Calculated properties

r2SCAN gives Ga3Sr2Zn5 (P-4m2, #115) a Bader partial charge averaged over Sr sites of 1.36 e, a Bader partial charge averaged over Zn sites of -0.29 e and a Bader partial charge averaged over Ga sites of -0.42 e.

r2SCAN predicts that Al3CoCu2 (P4/mmm, #123) has a Bader partial charge averaged over Co sites of -2.22 e, a Bader partial charge averaged over Cu sites of -1.42 e and a Bader partial charge averaged over Al sites of 1.69 e.

r2SCAN predicts that Co2FeSi (P4/mmm, #123) has a Bader partial charge averaged over Co sites of -0.29 e, a Bader partial charge averaged over Fe sites of 0.43 e and a Bader partial charge averaged over Si sites of 0.15 e.

r2SCAN predicts that Ag2Pd3Sn (Cmmm, #65) has a Bader partial charge averaged over Pd sites of -0.30 e, a Bader partial charge averaged over Ag sites of 0.06 e and a Bader partial charge averaged over Sn sites of 0.77 e.